Sc5Pd4Al (P4/mmm), (101) surface, 9.7 Å film; r2SCAN; avg. NN distance r_NN 2.746 angstrom; distance between the top and bottom atomic planes of the slab 9.063 angstrom; smallest interatomic separation 2.659 angstrom
SrPd2Sb (Pnma), (100) surface, 11.6 Å film; r2SCAN; avg. NN distance r_NN 2.760 angstrom; distance between the top and bottom atomic planes of the slab 10.09 angstrom; smallest interatomic separation 2.633 angstrom
ScTiGe4 (Amm2), (010) surface, 7.5 Å film; r2SCAN; avg. NN distance r_NN 2.600 angstrom; distance between the top and bottom atomic planes of the slab 6.066 angstrom; smallest interatomic separation 2.467 angstrom
AuZn2Ga, (110) film, about 7 Å thick, with Ni for the outermost Au; PBEsol; avg. NN distance r_NN 2.526 angstrom; distance between the outermost atomic planes 4.874 angstrom; distance from a substituent to the closest unsubstituted atom of the slab 2.485 angstrom
Y3CuAl3Ge2(10-10) slab (P-62m), 18.1 Å thick film; PBEsol; avg. NN distance r_NN 2.693 angstrom; distance between the top and bottom atomic planes of the slab 16.73 angstrom; smallest interatomic separation 2.580 angstrom
Cs2Li3I5 (C2/m), (010) surface, 4.7 Å film; HSE06; avg. NN distance r_NN 2.906 angstrom; distance between the top and bottom atomic planes of the slab 4.806 angstrom; smallest interatomic separation 2.662 angstrom
Pd4AuSn(1 1 0) slab (C2/m), 7.1 Å thick film; r2SCAN; avg. NN distance r_NN 2.696 angstrom; distance between the top and bottom atomic planes of the slab 5.652 angstrom; smallest interatomic separation 2.640 angstrom
Ni4Au2Sn7, (001) film, ca. 8 Å thick, in the ordered crystal's own setting, outermost Sn sites occupied by Pb; PBEsol; avg. NN distance r_NN 2.543 angstrom; distance between the outermost atomic planes 7.307 angstrom; distance from a substituent to the closest unsubstituted atom of the slab 2.611 angstrom
wolframite-type MgMoO4(0 1 0) slab (P2/c), 11.4 Å thick film; HSE06; avg. NN distance r_NN 1.827 angstrom; distance between the top and bottom atomic planes of the slab 10.04 angstrom; smallest interatomic separation 1.745 angstrom
Mg5LaAg4(1 1 0) slab (P4/mmm), 9.3 Å thick film; r2SCAN; avg. NN distance r_NN 2.831 angstrom; distance between the top and bottom atomic planes of the slab 7.327 angstrom; smallest interatomic separation 2.754 angstrom
SrGeF6(1 1 0) slab (Fm-3m), 5.9 Å thick film; HSE06; avg. NN distance r_NN 1.860 angstrom; distance between the top and bottom atomic planes of the slab 5.611 angstrom; smallest interatomic separation 1.726 angstrom
Mg3PdGa2Al3(10-10) slab (P-62m), 17.8 Å thick film; r2SCAN; avg. NN distance r_NN 2.636 angstrom; distance between the top and bottom atomic planes of the slab 16.30 angstrom; smallest interatomic separation 2.539 angstrom